{"compound": "butanal adsorbed on amorphous SiO2 with 4.1 Si-CH3 per nm²", "system": "coverage 0.69 per nm², intact", "method": "HSE06-D3//r²SCAN+rVV10", "remark": "not checked against measurements; one small patch, and a learned potential made the glass; at best metastable, as a reacted form is lower in r2SCAN+rVV10", "binding energy to the surface (negative if bound) [eV]": -0.64}